Calculated properties

We ran r2SCAN on neutral V_{Ge} (site 3 of 5) in ordered Ge2.5Si0.5N4 (#6) (28-atom cell) (remark: doubtful) and found that its calculated largest energy gap near the Fermi level is 1.123 eV. Experimentally, CdS (P63mc) has a bulk modulus of 62 GPa. We ran PBEsol on zinc-blende CdS (F-43m) and found that its compression modulus is 62 GPa. When neutral Ti_{Al} in Ti2AlC MAX phase (32-atom cell, from the pure elements) is calculated with PBEsol, the formation enthalpy is 1.29 eV. When the (100) surface of Te5Se (P2) (11.6 Å film) is calculated with PBE, the electron affinity χ is 4.65 eV. We ran PBEsol on neutral V_{Al} (next to 4 As) in ordered AlP0.25As0.75 (#25) (under -2.4% of biaxial strain in the (001) plane, 32-atom cell, from the pure elements) and found that its formation enthalpy is 3.68 eV. We ran PBE on a neutral La vacancy in α-ThSi2-type LaSi2 (I41/amd) (30-atom cell) and found that its average DOS within approximately ±0.4 eV of the Fermi level is 0.413 states/eV per atom. We ran PBEsol0 on stannite-type Cu2CdSnTe4 (remark: doubtful) and found that its calculated largest energy gap near the Fermi level is 1.258 eV. We ran PBE on the (100) facet of BaFeCoAs2 (#119) (3.9 Å film) (remark: doubtful) and found that its work function is 4.28 eV.